Compound  Space group  System  Functional  Remark  Surface energy per unit area [J/m^2]
hexagonal CaCuAs (11-20) surface  P-6m2  6.1 Å thick layer  r²SCAN  -  1.12
monoclinic HgTl2SnI4 (010) surface  C2/m  11.6 Å thick layer  PBEsol  -  0.19
Fe13Si2  C2/m  (001) surface, 14.0 Å film  SevenNet-l3i5 (machine-learned potential)  -  2.75
monoclinic LiFeSi2O6 (110) surface  C2/c  12.6 Å thick layer  r²SCAN+rVV10  not the ground state  0.90